Calculated properties

crystal & symmetry & system & theory & remark & result \\
\hline
bare Si0.5Ge0.5(100), with buckled dimers (p(2×2)) & - & surface Si atom (bonded to Si and 2 Ge, and to F of the adsorbate; 0.4 Å below the adsorbate-free surface's top heavy atom) beside reacted SF6 (split into F3S (on Ge), F (on Ge) and 2 × F (on Si)), coverage 0.82 per nm² & r2SCAN on r2SCAN+rVV10 geometries & one random arrangement of the alloy; other products may be lower & Bader charge of Si (ground state) 1.02 e; Bader charge of Si (with the core hole, counting its charge) 0.22 e \\
hexagonal lanthanum(III) oxide & P-3m1 & Si_La-N_O complex, charge 0, on the O site with 4 La at 2.37 to 2.45 Å, atom: Si with 3 O at 1.68 to 1.71 Å, 1 N at 1.71 Å and 1 La at 3.19 Å, part of the defect & DFT (r2SCAN) & - & Bader charge of Si (ground state) 3.08 e \\
amorphous SiO2 with 4.1 OH per nm² & - & surface Si atom (bonded to 3 O, and to O of the adsorbate; 1.6 Å below the adsorbate-free surface's top heavy atom) beside reacted Hf(OiPr)4 (split into C9H21HfO3 (on O) and C3H7O (on Si)), coverage 0.34 per nm² & r2SCAN on r2SCAN+rVV10 geometries & one small patch, and a learned potential made the glass; the surface is metastable, as it has a lower form; other products may be lower & Bader charge of Si (ground state) 3.23 e; Bader charge of Si (with the core hole, counting its charge) 3.48 e \\
Si atom dissolved interstitially in amorphous Ta39Al14N47 & - & atom relaxed after insertion at the largest voids, unweighted mean over sites & DFT (r2SCAN) & a learned potential made the glass & Bader charge of Si (at rest) 0.58 e; Bader volume of Si (at rest) 12.8 Å³; magnetic moment of Si (at rest) 0 μB; distance from Si to its nearest atom (at rest) 1.90 Å \\
bare β-Si3N4(10-10) & - & Si atom (bonded to 3 C and N) of intact adsorbed SiMe3(NMe2), coverage 0.76 per nm² & r2SCAN on r2SCAN+rVV10 geometries & a bond of the surface opens & Bader charge of Si (ground state) 2.81 e; Bader charge of Si (with the core hole, counting its charge) 1.93 e; adsorbate's gain of Bader electrons with the core hole (which overstates the charge transfer) 0.12 \\
pristine Rh(111) & - & Si atom (bonded to H and 3 Cl) of intact adsorbed SiHCl3, adsorbed at an areal density of 1.01/nm² & r2SCAN on r2SCAN+rVV10 geometries & at best metastable, as a reacted form is lower & Bader charge of Si (ground state) 2.81 e; Bader charge of Si (with the core hole, counting its charge) 1.90 e; adsorbate's gain of Bader electrons with the core hole (which overstates the charge transfer) 0.74 \\
zinc blende gallium monoarsenide & - & Si_As-Mg_Ga complex, charge 0, atom: Si with 3 Ga at 2.37 to 2.38 Å and 1 Mg at 2.76 Å, part of the defect & DFT (r2SCAN) & - & Bader charge of Si (ground state) -0.36 e \\
4H-carborundum & - & Mg_Si-B_C complex, 4H structure, net charge -1, at the C position with 4 Si atoms 1.89 Å away and the Si position with 4 C atoms 1.89 to 1.90 Å away & DFT (r2SCAN) & - & Bader charge of Si (one atom 2.3 Å from the defect's centre) 2.58 e; Bader charge of Si (mean over 2 atoms 2.4 Å from the defect's centre) 2.60 e; Bader charge of C (mean over 3 atoms 2.6 Å from the defect's centre) -2.72 e; Bader charge of Si (mean over 2 atoms 3.3 Å from the defect's centre) 2.74 e; Bader charge of C (mean over 3 atoms 3.8 Å from the defect's centre) -2.67 e; Bader charge of Si (mean over 2 atoms 3.8 Å from the defect's centre) 2.75 e \\
monoclinic HfO2 with a fluorinated (001) face carrying bridging fluorine at an areal density of 7.6 nm⁻² & - & Si atom (bonded to 2 N and 2 C) of intact adsorbed SiMe2(NMe2)2, adsorbed at an areal density of 0.95/nm² & r2SCAN on r2SCAN+rVV10 geometries & one of several forms of this termination; the surface is metastable, as it has a lower form & Bader charge of Si (ground state) 2.91 e; Bader charge of Si (with the core hole, counting its charge) 2.31 e; adsorbate's gain of Bader electrons with the core hole (which overstates the charge transfer) 0.11 \\
Si atom dissolved interstitially in amorphous Ta40W35Si25 & - & atom relaxed after insertion at the largest voids, unweighted mean over sites & DFT (r2SCAN) & a learned potential made the glass & Bader charge of Si (at rest) -0.74 e; Bader volume of Si (at rest) 14.9 Å³; magnetic moment of Si (at rest) 0 μB; distance from Si to its nearest atom (at rest) 2.37 Å \\
pristine Al(111) & - & Si atom (bonded to 2 N and 2 C) of intact adsorbed SiMe2(NMe2)2, adsorbed at an areal density of 0.91/nm² & r2SCAN on r2SCAN+rVV10 geometries & - & Bader charge of Si (ground state) 2.91 e \\
zircon-type ZrSiO4 & - & N_O-F_O complex, charge state 0 & DFT (r2SCAN) & - & Bader charge of Si (one atom 1.1 Å from the defect's centre) 3.14 e; Bader charge of Zr (one atom 2.0 Å from the defect's centre) 2.70 e; Bader charge of O (one atom 2.4 Å from the defect's centre) -1.48 e; Bader charge of O (one atom 2.5 Å from the defect's centre) -1.49 e; Bader charge of O (mean over 2 atoms 2.6 Å from the defect's centre) -1.49 e; Bader charge of O (one atom 3.1 Å from the defect's centre) -1.50 e \\
bare β-Ga2O3(010) & - & Si atom (in Cl4Si2; bonded to 2 Cl and Si, and to O of the surface; Si-Cl 2.04 Å, Si-Si 2.36 Å, Si-surface O 1.60 Å) of reacted Si2Cl6 (split into Cl4Si2 (on O) and 2 × Cl (on Ga)), coverage 0.73 per nm² & r2SCAN on r2SCAN+rVV10 geometries & the surface is metastable, as it has a lower form; other products may be lower & Bader charge of Si (ground state) 2.56 e; Bader charge of Si (with the core hole, counting its charge) 1.73 e; adsorbate's gain of Bader electrons with the core hole (which overstates the charge transfer) 0.33 \\
clean C54 TiSi2(001) surface & - & surface Si atom (bonded to 2 Si and 3 Ti, and to N of the adsorbate; 0.1 Å below the adsorbate-free surface's top heavy atom) beside intact adsorbed NH, adsorbed at an areal density of 0.64/nm² & r2SCAN on r2SCAN+rVV10 geometries & the thin slab distorts; the surface is metastable, as it has a lower form & Bader charge of Si (ground state) 0.11 e; Bader charge of Si (with the core hole, counting its charge) -0.49 e \\